Computed values

Calculations on AlMe2Cl adsorbed on fluorinated monoclinic ZrO2(-111), with 18.0 F per nm² (intact molecule, surface coverage 0.75 nm^-2) with rev-vdW-DF2//r2SCAN+rVV10 (remark: not checked against measurements; the surface is metastable, as it has a lower form; at best metastable, as a reacted form is lower in r2SCAN+rVV10; a bond of the surface opens) yield an adsorption energy referenced to ½ [Me2AlCl]2 of -0.55 eV.

Calculations on orthorhombic TaPtTe5 in Cmcm (r2SCAN-optimized geometry with lattice parameters a < b < c) with HSE06 + Boltzmann transport with a constant mean free path (remark: the same calculation in r2SCAN missed its lab check; without dispersion, so weakly bound layers or chains may lie too far apart; so anisotropic that a polycrystal's value can lie far from the mean; numerically unsure, as it hardly conducts in one direction) yield an apparent carrier concentration from the magnitude of the mean Hall coefficient at 295 K of 0.245 ×10²² cm⁻³.

Calculations on a parallel bilayer of GaSe-type AlS on H-MoTe2 in AbA CaaC stacking (stacking notation starts at the bottom, capitals mark anions, common in-plane lattice imposed on the layers) with r2SCAN+rVV10 (remark: not checked against measurements) yield a valence band maximum at the K point with respect to the top-surface vacuum level of -5.013 eV, a projected weight of the highest-energy valence band state on layer 1 from the bottom of 100 %, a projected weight of the highest-energy valence band state on layer 2 from the bottom of 0.00 %, a conduction band minimum at K relative to the top vacuum level of -4.037 eV, a layer-projected weight of the conduction band minimum (CBM) on layer 1 from the bottom of 7 % and a layer-projected weight of the conduction band minimum (CBM) on layer 2 from the bottom of 93 %.

Calculations on the reaction HfCp(NMe2)3 → Hf(C5H5)(NMe2)2* + NMe2* (HfCp(NMe2)3 = (cyclopentadienyl)tris(dimethylamido)hafnium) at a full inhibitor layer of hexanethiol (bound by HexSH → C6H13S* + ½ H2; 6.1 per nm²), less one molecule per cell, on clean Cu(111) (1.48 nm² surface unit cell, gas-phase pressure of 10 Pa) with transition-state theory on rev-vdW-DF2//r2SCAN+rVV10 (remark: not checked against measurements; a lower path may exist; a surface atom is drawn up, over an unknown barrier; from a constrained structure, not a true saddle; the inhibitors move aside, over an unknown barrier; with estimated vibrations) yield a log10 of the rate constant from the adsorbed state in s⁻¹ at 250 °C of -65.9.

Calculations on N on As's site in zinc-blende InAs in F-43m (neutral) with r2SCAN + T-matrix (remark: not checked against measurements; the host's gap nearly or wholly closes in this functional) yield a frequency of resonant phonon scattering of 2.5 THz.

With HSE06 ΔSCF on r2SCAN geometries, we obtain for Sn on In's site in InGaZnO4 in P2/m (Ga and Zn ordered in rows, charge +1, on the In site with 6 O at 2.17 to 2.23 Å, atom: In with 6 O at 2.15 to 2.21 Å, 3.3 Å from the defect) (remark: such values missed their lab check, which had only other elements) an indium 3d core-electron binding energy minus its value at the same site in the defect-free lattice of 0.44 eV and an In 3d binding energy minus its site-averaged value in the defect-free lattice of 0.42 eV.

With LAK, we obtain for F_O in the Ti3AlC(001)/m-HfO2(001)/Ti3AlC(001) stack (2.7 Å from the terminating plane of the electrode at interface 1, local bonding 2 Hf + 1 Ti, density per area 7.5×10¹³ cm⁻²) (remark: one site in one model; the defect moves or rebonds away from this site; only its sign was checked against measurements) an electron barrier shift (positive for an increase in effective work function) of 0.08 eV.

Calculations on the (P_Si + F_O) complex in alpha-quartz SiO2 (charge +1, spin 1/2, about C1 symmetry, nucleus: Si with 4 O at 1.59 to 1.68 Å, 2.97 Å from the atom with the most spin, mean of 2 alike) with HSE06 (remark: this charge is never the stable one; the isotropic part lacks core polarization) yield a ²⁹Si principal hyperfine coupling constant (smallest in magnitude) of 2.39 MHz, an intermediate-magnitude principal value of the ²⁹Si hyperfine tensor of 2.79 MHz and a silicon-29 hyperfine interaction along the principal axis of strongest coupling of 3.62 MHz.

Calculations on the Si-N cleavage reaction in the SiN_x wet etch by aqueous H2SO4 (model cluster Si(NHSiH3)2(OH)-NHSiH3) (microsolvated by 3 additional H2O, c(preassociated etchant) = 1 mol/L, associative path) with PBE0-D3(BJ)/SMD//B3LYP-D4 (remark: this method missed its lab check) yield a Gibbs free energy of the reactant complex relative to the separated reactants at 25 °C of -2.5 kJ/mol, a G_rel of the 1st TS (forming Si–O bond, 25 °C, zero at separated reactants) of 25.1 kJ/mol, a relative free energy ΔG of the adduct IM1 at 25 °C (separated reactants taken as zero) of 9.6 kJ/mol, a Gibbs free energy of the second intermediate (adduct) relative to the separated reactants at 25 °C of 9.1 kJ/mol, a ΔG‡(TS2, H transfer) measured from the separated reactants at 25 °C of 8.2 kJ/mol and a G_rel of the 3rd intermediate (adduct, T = 25 °C, zero at isolated reactants) of -9.2 kJ/mol.

Calculations on Cd on Si's site in 3C-SiC in F-43m (charge -2, no free-carrier scattering, 1e20 defects/cm³) with PBEsol (partly with r2SCAN force constants) + T-matrix and Boltzmann transport (remark: the same calculation in r2SCAN missed its lab check on dopants that give free carriers; the defect's scattering is probably a little low; may not be converged in the phonon mesh; from a small supercell, whose images affect the defect strongly) yield a κ_lat at 300 K with the defect modeled as a pure force-constant perturbation of 299 W m⁻¹ K⁻¹.

Calculations on a pair of neutral Cs and Pt atoms in vacuum (vs. E_cm, classical scattering on the repulsive part of V(r), lowest state found) with scalar-relativistic Hartree-Fock (remark: not checked against measurements) yield a σ_m at 100 eV of 5.80 Å², a σ_m at 300 eV of 3.90 Å², a σ_m at 1000 eV of 2.29 Å² and a σ_m at 3000 eV of 1.28 Å².

With r2SCAN+rVV10, we obtain for a pseudomorphic W film on Ir(111) (3-layer film) a work function Φ of 5.60 eV, a minimum first-layer–substrate Ir distance of 2.68 Å, a q_Bader per atom (first layer) of 0.40 e, a magnitude of the Hirshfeld spin population N↑ − N↓ per atom in the top layer of 0.00 μ_B and an ε_d − E_F (top layer) of 0.20 eV.

With r2SCAN, we obtain for the point defect Sc_Al in alpha-Al2O3 (charge state q = 0) a nearest-neighbor Sc–O distance (3 O atoms) of 1.98 Å, a longitudinal force constant Φ_L(Sc–O) for the 3 O atoms nearest to Sc of 11.4 eV/Å², a scandium–oxygen separation for the 4th to 6th closest neighbouring oxygen atoms of 2.13 Å and a radial spring constant between scandium and the 4th to 6th closest oxygen atoms of 4.0 eV/Å².

Calculations on the (O_C + N_C) complex in cubic diamond (C) (minimum-energy configuration at every charge state) with HSE06 yield a thermodynamic transition level ε(+1/0) relative to the valence band maximum at a hydrostatic volumetric strain of -1.5% of 2.552 eV, a thermodynamic transition level ε(+1/0) relative to the valence band maximum at a hydrostatic volumetric strain of +1.5% of 2.392 eV, an E_v-referenced +1/0 charge-state transition energy at -2% biaxial strain in the (001) plane, most favourable orientation of 2.238 eV, an E_v-referenced +1/0 charge-state transition energy at +2% biaxial strain in the (001) plane, most favourable orientation of 1.897 eV, an ε(+1/0) − E_VBM for the lowest-energy orientation under [110] uniaxial stress at -1% strain of 2.380 eV and an ε(+1/0) − E_VBM for the lowest-energy orientation under [110] uniaxial stress at +1% strain of 2.400 eV.

With HISS, we obtain for missing oxygen atom in amorphous In-Ga-Zn oxide with In, Ga and Zn in the atomic ratio 3:2:1 (remark: a learned potential made the glass; not checked against measurements) a spread (σ) between samples of the long-range migration energy barrier from the most stable site, charge +2 of 0.20 eV.

Calculations on a surface Co atom (bonded to H and 9 Co; level with the adsorbate-free surface's top heavy atom; one of 2 alike) beside reacted H2 (split into 2 × H (on Co)) on clean Co(0001) (surface concentration Γ = 1.19 nm⁻²) with r2SCAN ΔSCF on r2SCAN+rVV10 geometries (remark: other products may be lower; about the mean of a spin-split line) yield a ΔBE(Co 2p3/2) vs. the substrate peak of -0.06 eV, an initial-state term of ΔE_B(Co 2p3/2) relative to the substrate line of -0.10 eV and a final-state relaxation term in BE(Co 2p3/2) − BE(substrate Co 2p3/2) of 0.04 eV.

With r2SCAN, we obtain for Hf0.5Zr0.5O2 in the polar orthorhombic phase (space group Pca2_1, No. 29) with uncompensated V_O on 4.69% of O sites (zero external stress, random alloy modelled by one Hf16Zr16O61 SQS) (remark: not checked against measurements) a cell length a of 5.260 Å, a lattice parameter b of 5.053 Å and a unit-cell edge c of 5.050 Å.

Calculations on [100](010) slip in tetragonal TaAl3 in I4/mmm (interplanar spacing 1.92 Å at the slip plane) with r2SCAN (remark: not checked against measurements) yield a γ_us (normal relaxation only) of 2354 mJ/m², a fraction of the full slip at which the generalized stacking fault energy peaks, relaxed only along the normal of 0.5 and a maximum restoring stress, relaxation along the plane normal only of 27.35 GPa.

Calculations on an O atom (bonded to 3 In; to 4 In without the defect; 2.97 Å from the defect) at an O vacancy holding one H (charge +1; as H on metal; the missing O was bonded to 3 In; nearest metals In at 1.6 Å, In at 2.2 Å, In at 2.4 Å, In at 3.1 Å and In at 3.8 Å) in amorphous-phase In2O3 with r2SCAN (remark: such values missed their lab check; a learned potential made the glass; includes a lasting rearrangement of the glass) yield an electric quadrupole coupling constant C_Q of the O-17 nucleus of 3.76 MHz and a quadrupole asymmetry parameter η of 0.70.

Calculations on the initial uptake of bis(cyclopentadienyl)ruthenium after the inhibitor butanal (100 Pa; a layer with a one-molecule gap in each cell wherever it stays) on bare TiN(100) surface versus an amorphous SiO2 surface with 4.1 OH per nm² (precursor supplied at 10 Pa) with transition-state theory on r2SCAN+rVV10 (no better than guessing on published processes) (remark: this method missed its lab check on sticking probabilities; first steps on ideal surfaces, not a film's selectivity; one patch of a glass that a learned potential made; the limits are for a further step that takes 1 s or no time; the slab has a lower form; this approach missed its lab check on selectivity; uptake on TiN(100) is rough) yield a lower limit of the base-10 logarithm of the rate of uptake on TiN(100) relative to that on SiO2 at 150 °C of -19.4, a lower limit of the base-10 logarithm of the rate of uptake on TiN(100) relative to that on SiO2 at 250 °C of -16.6, a lower limit of the base-10 logarithm of the rate of uptake on TiN(100) relative to that on SiO2 at 350 °C of -15.8, an upper bound of the log10 uptake-rate ratio of TiN(100) to SiO2 at 150 °C of -18.3, an upper bound of the log10 uptake-rate ratio of TiN(100) to SiO2 at 250 °C of -15.5 and an upper bound of the log10 uptake-rate ratio of TiN(100) to SiO2 at 350 °C of -13.6.

Calculations on the transition state for the gas-phase ligand-exchange reaction MoO2F2 + AlH3 → MoH(O)2F + AlH2F (singlet PES, step 2/2) with ωB97X-D3(BJ) yield a modulus of the imaginary frequency ω‡ of 211 1/cm and a total Hirshfeld charge of the reactant 1 fragment of -0.15 e.

With HSE06 ΔSCF, we obtain for an Al atom (bonded to 5 O at 1.77 to 1.95 Å; 4.9 Å into the amorphous Al2O3 from the interface) in a stack of orthorhombic Hf0.5Zr0.5O2(100) film on an amorphous Al2O3 substrate (remark: atoms' shifts narrowly missed their lab check; one small model of the interface; the alloy is an ordered stand-in; the frozen core made Al's shifts 12% off in test molecules) an Al 2p binding energy shift relative to the average inside the amorphous Al2O3 of -0.08 eV.

With RPBE//rev-vdW-DF2, we obtain for the surface reaction CH2CHC* → CHCHC* + H* on the Al-terminated γ-TiAl(110) surface (remark: not checked against measurements) a Δ_rE for separately adsorbed species of -0.03 eV.

With optB88-vdW//rev-vdW-DF2, we obtain for the reaction MoF* → Mo* + F* on Si-terminated tetragonal MoSi2(112) precovered with 12.1 F per nm² (1.24 nm² surface supercell) (remark: the same calculation in rev-vdW-DF2 missed its lab check on clean surfaces' barriers; the barrier may be too high, as the path starts above the reactants' lowest state; the surface itself rearranges; the layer rearranges into a higher form than its reference, and a lower one may exist; may include a further rebuilding of the surface) an E_TS(covered) − E_TS(clean), both relative to the gas phase of 2.72 eV.